First-principles data

Formula & Space group & Theory & Mean atomic volume [Å³ per atom] \\
\hline
NbW3Te8 & Pmm2 & rev-vdW-DF2 & 25.7 \\